formula	symmetry	case	theory	remark	result
VNiSi (vanadium nickel silicide)	Pnma, no. 62	(0 1 0) face, film thickness 7.0 Å	r2SCAN	doubtful	computed Eg 0.0 eV
ScAl₅N₆ (scandium aluminum nitride)	P31m, no. 157	-	HLE16	-	mean electronic dielectric constant ε∞ 4.482; orientationally averaged refractive index in the long-wavelength limit 2.117; refractive index difference ne − no 0.040
ScInGaN₃ (scandium indium gallium nitride)	Cm, no. 8	Hf atom occupying a Sc lattice site (Hf(Sc)) (site 1 of 2), substitution level 1/6	HSE06	-	computed largest energy gap near the Fermi level 2.205 eV; computed HOMO-LUMO energy gap ΔEHL 0.000 eV
Ca-Mg-Ag-Al compound Ca₂MgAg₄Al₃	P-4m2, no. 115	-	r2SCAN	-	DOS near EF (about ±0.4 eV) 0.455 states/eV per atom
Rh-Ni-Cu compound RhNiCu₂	I-4m2, no. 119	(1 0 0) face, film thickness 5.5 Å	r2SCAN	-	DOS near EF (about ±0.2 eV) 0.882 states/eV per atom; spin polarization near the Fermi level -69.94 %; maximum site-projected spin moment 1.006 μB
Ti	R-3m, no. 166	-	HSE06	-	DOS near EF (about ±0.2 eV) 0.703 states/eV per atom; Fermi velocity averaged over the Fermi surface 3.837 10⁵ m/s
Sr₂LaCoMnO₇	I4mm, no. 107	N atom occupying an O lattice site (N(O)) (next to 1 Co and 1 Mn), substitution level 1/28	r2SCAN	doubtful: it includes the strain energy of another functional's geometry	ΔE_sub 3.8 eV
Ba-Ag-Ga compound Ba₄Ag₂Ga	R-3m, no. 166	Cd atom occupying an Ag lattice site (Cd(Ag)), substitution level 1/8	r2SCAN	-	DOS near EF (about ±0.4 eV) 0.747 states/eV per atom